With rev-vdW-DF2, we obtain for CH3NH adsorbed on Co/Si-terminated CoSi2(110) a shortest bond from adsorbate N to surface Si of 1.93 Å, a C-H bond length within the adsorbate of 1.10 Å, a C-N bond length within the adsorbate of 1.48 Å and a N-H bond length within the adsorbate of 1.03 Å. Calculations on atomic N adsorbed on Si/Ti-terminated C54-TiSi2(131) (axes a < b < c) with rev-vdW-DF2 yield a shortest bond from adsorbate N to surface Si of 1.73 Å and a shortest bond from adsorbate N to surface Ti of 1.96 Å. Calculations on tmeda adsorbed on Ni/Si-terminated NiSi(010) (axes b < a < c) (tmeda: tetramethylethylenediamine) with rev-vdW-DF2 yield a shortest bond from adsorbate N to surface Si of 2.16 Å, a longest C-N bond length within the adsorbate of 1.49 Å and a C-C bond length within the adsorbate of 1.53 Å. With rev-vdW-DF2, we obtain for SiF2N(CH3)2 adsorbed on Si-terminated MnP-type RhSi(011) (axes b < a < c) a shortest bond from adsorbate N to surface Si of 1.95 Å, a shortest bond from adsorbate Si to surface Rh of 2.28 Å, a shortest bond from adsorbate Si to surface Si of 2.76 Å, a C-N bond length within the adsorbate of 1.49 Å, a N-Si bond length within the adsorbate of 1.89 Å and a Si-F bond length within the adsorbate of 1.62 Å. Calculations on HNMe2 adsorbed on Si(100)-(2×1), with one F on each dimer atom (adsorbed as the whole molecule, 0.85 per square nanometre) with r²SCAN+rVV10 yield a shortest bond from adsorbate N to surface Si of 2.06 Å, a largest change in C-N bond length on adsorption of 0.034 Å and a largest change in C-H bond length on adsorption of -0.015 Å. With rev-vdW-DF2, we obtain for surface-bound CH3NH on IrSi (011) in the b < a < c axis setting, Si-terminated a shortest bond from adsorbate N to surface Si of 1.72 Å, a C-H bond length within the adsorbate of 1.10 Å, a C-N bond length within the adsorbate of 1.45 Å and a N-H bond length within the adsorbate of 1.02 Å. Calculations on SiH3(NMe2) adsorbed on bare Si0.5Ge0.5(100), with buckled dimers (p(2×2)) (coverage 0.82 per nm², intact) with r²SCAN+rVV10 (remark: one random arrangement of the alloy; at best metastable, as a reacted form is lower in r2SCAN+rVV10) yield a shortest bond from adsorbate N to surface Si of 1.96 Å, a largest change in Si-N bond length on adsorption of 0.134 Å, a largest change in C-N bond length on adsorption of 0.041 Å and a largest change in Si-H bond length on adsorption of -0.015 Å. Calculations on SiH3N(CH3)2 adsorbed on Co/Si-terminated CoSi(100) precovered with 1.3 iPr-amd per nm² (1.56 nm² cell, iPr-amd: N,N'-diisopropylacetamidinate) with rev-vdW-DF2 (remark: it may split as it lands) yield a shortest bond from adsorbate N to surface Si of 2.01 Å, a shortest bond from adsorbate Si to surface Co of 2.20 Å, a shortest bond from adsorbate Si to surface Si of 2.76 Å, a shortest bond from adsorbate H to surface Co of 1.52 Å, a C-N bond length within the adsorbate of 1.48 Å and a N-Si bond length within the adsorbate of 1.88 Å. With rev-vdW-DF2, we obtain for N(CH3)2 adsorbed on Si-terminated TiSi(210) (axes b < c < a) a shortest bond from adsorbate N to surface Si of 1.90 Å, a shortest bond from adsorbate N to surface Ti of 2.20 Å, a longest C-H bond length within the adsorbate of 1.11 Å and a C-N bond length within the adsorbate of 1.48 Å. Calculations on CH3NH adsorbed on Si-terminated ZrSi2(021) (axes c < a < b) with rev-vdW-DF2 yield a shortest bond from adsorbate N to surface Si of 1.83 Å, a shortest bond from adsorbate N to surface Zr of 2.36 Å, a C-H bond length within the adsorbate of 1.10 Å, a C-N bond length within the adsorbate of 1.48 Å and a N-H bond length within the adsorbate of 1.03 Å. Calculations on surface-bound SiF3N(CH3)2 on PtSi (011) in the b < a < c axis setting, Si-terminated with rev-vdW-DF2 yield a shortest bond from adsorbate N to surface Si of 2.06 Å, a C-N bond length within the adsorbate of 1.51 Å, a N-Si bond length within the adsorbate of 1.79 Å and a longest Si-F bond length within the adsorbate of 1.58 Å. Calculations on SiHN(C(CH3)(NCH3))(CH3) adsorbed on Ru/Si-terminated CsCl-type RuSi(110) with rev-vdW-DF2 yield a shortest bond from adsorbate N to surface Si of 1.90 Å, a shortest bond from adsorbate Si to surface Ru of 2.35 Å, a shortest bond from adsorbate Si to surface Si of 2.81 Å, a longest C-N bond length within the adsorbate of 1.47 Å, a C-C bond length within the adsorbate of 1.50 Å and a N-Si bond length within the adsorbate of 1.86 Å.